α-SnO [P4/nmm], F on O's site next to K on Sn's site, charge 0 by r²SCAN (remark: such values missed their lab check, which had only other elements) => Sn 3d XPS binding energy shift from the pristine host (initial-state approximation, one atom 4.8 Å away from the defect center) -0.23 eV